Formula	Case	Method	Remark	Surface stress component parallel to the 5.06 Å lattice vector (positive = tensile) [N/m]	Surface stress perpendicular to the 5.06 Å cell edge (tensile positive) [N/m]	Magnitude of the surface shear stress along the 5.06 Å cell edge [N/m]
free-standing (001) slab of polar orthorhombic (Pca21) ZrO$_2$ with 6 cation layers	polar axis along c, 2 H$_2$O adsorbed on each surface and 1 H⁺ transferred from the positive to the negative surface per 27 Å² cell	r²SCAN+rVV10	not checked against measurements	0.16	-1.12	1.02
T-phase (P42/nmc) Hf$_{0.5}$Zr$_{0.5}$O$_2$ (110) film with 6 layers of metal ions and vacuum on both sides	indexed using lattice parameters 3.6, 3.6 and 5.2 Å, Hf planes alternating with Zr planes, 2 additional peroxidic O per 26 Å² on each of the two surfaces	r²SCAN+rVV10	not checked against measurements; it may have no barrier to the lower form; only metastable	-2.69	-1.12	0.04